wurtzite AlN with a La cation site fraction of 16.7% and every dopant column along c fully occupied, Al40La8N48 supercell, zero stress by r2SCAN+rVV10 (remark: this method missed its lab check) → electromechanical coupling kt² 2.0 %
initially clean β-Si3N4(10-10) with 13.6 Cl/nm² adsorbed, removal of one surface atom as SiCl4(g), lateral cell area of 1.32 nm² by r2SCAN+rVV10 (remark: not checked against measurements; a rebuilt layer, which a real surface needn't reach; an upper bound) → removal energy (at the easiest site found, with any ligands taken from the surface) 2.59 eV
amorphous SiO2 with 4.1 OH per nm², MoO2Cl2 adsorbed on a full inhibitor layer of (3-aminopropyl)triethoxysilane (bound by APTES + H* → SiC7H18NO2* + C2H6O; 1.4 per nm²), 1.45 nm² cell by ωB97M-V//r2SCAN+rVV10 (remark: not checked against measurements; one patch of a glass that a learned potential made; the slab has a lower form) → molecular adsorption energy (negative if bound) -1.02 eV
F-43m phase of GaAs with Se-for-As substitution at 6.25% of the As positions (doping level 1.4×10²¹ cm⁻³), periodic dopants in the neutral charge state, lattice vectors of the r2SCAN-relaxed undoped host, spin-orbit effects omitted by HSE06 on r2SCAN geometries (remark: this method missed its lab check; the sampled k-points may miss some valleys) → rise of the absorption edge (undoped host with as many electrons in jellium) 0.875 eV, optical effective mass (undoped host with as many electrons in jellium) 0.233 m_e, unscreened plasma energy (undoped host with as many electrons in jellium) 2.85 eV